First-principles data

Q: What does harmonic transition-state theory on RPBE//rev-vdW-DF2 give for NiCl2* dissociation into NiCl* and Cl* on Si-terminated NiSi2(111) with 6.1 preadsorbed I atoms per nm² (1.15 nm² cell) (remark: a bond is so stretched that an adsorbate may be little more than its pieces; further bonds break past the saddle)?
A: The lg(k_fwd/s⁻¹) at 200 °C is 11.2, the lg(k_fwd/s⁻¹) at 300 °C is 11.4 and the lg(k_fwd/s⁻¹) at 400 °C is 11.5.

Task: estimate the r2SCAN+rVV10 result for a free-standing (011) slab of polar orthorhombic (Pca21) HfO2 with 8 cation layers (polar axis c, with 4 H2O taken up on each face and 1 × (H⁺ taken off on the positive face and H⁺ added on the negative face) per 37 Å² cell) (remark: not checked against measurements; some molecules are loosely bound and turn easily; sensitive to the arrangement of H; the k-mesh can miss a band edge).
Answer: ionization energy of the negative polar surface 6.23 eV, electron affinity E_vac − EC on the side with positive bound polarization charge 2.10 eV and electron affinity of the negative polar surface 1.30 eV

Task: estimate the RPBE on r2SCAN geometries result for Si-site Cu in Ni2Si (space group Pnma, orthorhombic) (rich limits set by the pure elements or spontaneous vacancies, ignoring other compounds) (remark: not checked against measurements).
Answer: solution energy of Cu under Ni-rich conditions, relative to bulk Cu -0.27 eV and solution energy of Cu under Si-rich conditions, relative to bulk Cu 1.27 eV

Q: What does r2SCAN ΔSCF give for Al-site Si neighboring Al-site La in α-Al2O3 (charge +1, atom: O with 1 Si at 1.81 Å and 3 Al at 1.89 to 2.07 Å, 1.8 Å from the defect) (remark: such values missed their lab check)?
A: The O 1s core-level shift relative to the perfect crystal is 0.58 eV, the initial-state term of ΔEB(O 1s) (defective minus perfect crystal) is 0.73 eV and the final-state relaxation contribution to the O 1s BE shift from the perfect-lattice value is -0.15 eV.

Task: estimate the hybrid DFT (HSE06) result for an added Sn atom (bonded to 6 O at 1.92 to 2.28 Å; 2.3 Å into the amorphous InGa3Zn2O8 from the interface) at Sn on Ga's site with added H (charge +2; 2.3 Å into the amorphous InGa3Zn2O8 from the interface) in a stack of amorphous HfO2 on amorphous InGa3Zn2O8 (remark: one small model of the interface; includes a wider rearrangement of the stack; atoms move off their sites).
Answer: ground-state IAO charge of Sn 1.75 e

Q: What does ωB97M-V/SMD//B3LYP-D4 give for the aqueous cleavage of the Ge-Si bond of GeH2F-SiH3 (a cluster model of SiGe) by water (3 further explicit waters, in pure water, direct path with no adduct) (remark: this method missed its lab check; the change with temperature is unreliable; ωB97M-V's barriers for Ge and SiGe are far above those from measured etch rates)?
A: The ΔG‡ at 80 °C (maximum rise in G from the reactants or any prior minimum) is 174.2 kJ/mol, the lg(k/s⁻¹) per bond from Eyring theory in pure H2O at 80 °C is -12.9, the ΔG‡ at 160 °C (maximum rise in G from the reactants or any prior minimum) is 186.3 kJ/mol and the lg(k/s⁻¹) per bond from Eyring theory in pure H2O at 160 °C is -9.5.

Task: estimate the DFT (r2SCAN) result for an O atom (bonded to 3 In and 1 Zn; 3.36 Å from the defect) at an O vacancy holding one H (charge -1; as H on metal; the missing O was bonded to 2 In and 2 Zn; nearest metals Zn at 1.9 Å, In at 2.2 Å, In at 2.3 Å, Zn at 2.3 Å and Zn at 3.0 Å) in amorphous InGaZnO_x (In/Ga/Zn molar ratio 3/1/1) (remark: not checked against measurements; a learned potential made the glass; it may ionize in a larger cell; metals trap two of the electrons, and in HSE06 such forms are almost never as stable as charge +1; without the cell's charged background, about 0.2 eV higher per unit of positive charge; with the core hole its sign may differ).
Answer: O 1s binding energy shift in the initial-state approximation, relative to the O mean in the pristine film 0.13 eV and initial-state O 1s core-level binding energy shift relative to the same atom in the defect-free structure 0.23 eV

Task: estimate the DFT-PBEsol result for the band of the Ru-O stretch of O bonded to C and Ru (one mode per cell) at the reacting site after the step CoCp(CO)2 → Co(C5H5)(CO)* + CO* on bare Ru(0001) (1.0 nm² cell) (remark: the product may have lower forms).
Answer: average interatomic distance in the bonds that stretch 2.160 angstrom

Q: What does rev-vdW-DF2 give for the band of the Mo-N stretch of N bonded to Mo and Si (mixed with the Si-N stretch of N bonded to Mo and Si; twist of NH2 bonded to two Si; one mode per cell) at the reacting site before the step N-MoF5* + N2H4 → N-MoF4(NHNH2)* + HF (earlier: MoF6 binds at N-H and loses F as HF; one surface proton had also moved) on β-Si3N4(0001) with 6.0 NH2 and 6.0 NH per nm² (1.5 nm² cell)?
A: The average interatomic distance in the bonds that stretch is 1.783 angstrom.

Q: What does DFT (r2SCAN) give for Ru substituting for Co at the coincidence interface of Si-terminated CoSi2(111) with Ta-terminated WC-type TaN(0001) (one solute atom per 0.86 nm², matched at 7:12 surface cells, rotated by 10.9°, TaN strained by -2.2% and -2.2%) (remark: not checked against measurements; an idealized interface, with no sites tried inside the TaN)?
A: The E_seg,min (from a substitutional site in bulk CoSi2, negative if bound) is -1.07 eV.

Q: What does DFT (r2SCAN) give for a Ga atom (bonded to 4 O; 2.81 Å from the defect) at interstitial H (charge +1; as a hydroxyl; nearest metals In at 2.4 Å, In at 2.6 Å, In at 2.7 Å, Ga at 2.8 Å and Ga at 2.8 Å) in amorphous InGaZnO_x (In/Ga/Zn molar ratio 4/1/1) (remark: such values missed their lab check; a learned potential made the glass; includes a lasting rearrangement of the glass)?
A: The ⁷¹Ga C_Q is -29.4 MHz and the asymmetry parameter of the nuclear quadrupole interaction is 0.23.

Task: estimate the hybrid DFT (HSE06) result for Si-site Ca in Si2CN4 (space group Aea2, orthorhombic).
Answer: shortest Ca–N separation, defect charge -1 2.26 angstrom, off-centre displacement of the Ca atom at charge -1 1.07 angstrom, shortest Ca–N separation, defect charge -2 2.25 angstrom and off-centre displacement of the Ca atom at charge -2 0.82 angstrom